DFT results

We ran RPBE on Au/Ag(111) at −1% strain and found that its d-band centre is -3.49 eV, its lowest exchange energy with the second layer is -0.06 eV and its height of OH above the scaling line is 0.08 eV.
When TlLaThN$_2$ [I4mm] (no spin) is calculated with DFT-r2SCAN, the formation energy is -1.29 eV per atom.
We ran VASP (PBE) on Rh on Rh(100), at 670 K and 0.1 ML/s and found that its terrace barrier is 0.800 eV, its descent barrier is 1.03 eV, its log10 of the islands per cm² is 11.73, its seed left bare at 1 ML is 15.9 % and its atoms swapped into the seed is 0.0 %.
When the La$_2$NiSb (101) surface [Pnma] is calculated with DFT-r2SCAN, the work function is 3.47 eV.
We ran r2SCAN+rVV10 on CsGeF$_3$ [R3m] and found that its formation energy is -2.65 eV per atom.
When NaB2O2N [Fmm2] is calculated with DFT-HSE06, the calculated least direct gap is 3.34 eV.
We ran DFT-HSE06 on wurtzite beryllium telluride and found that its volume is 22.3 Å³ per atom.
When the CsSrAl$_5$Ge (001) surface [P4/nmm] is calculated with r2SCAN+rVV10, the surface energy is 0.12 J/m².
We ran r2SCAN+rVV10 on the (001) surface of Rh2TlP2 [I4/mmm] (another cut) and found that its surface energy is 0.44 J/m².
We ran r2SCAN+rVV10 on CoIrCl6 [C2/c] and found that its volume is 20.9 Å³ per atom.
When AgCu$_2$PS$_4$ [Pmn2$_1$] is calculated with DFT-r2SCAN, the calculated band gap is 1.52 eV.
When KCl·H$_2$O [Pmma] is calculated with r2SCAN+rVV10, the formation energy is -1.53 eV per atom.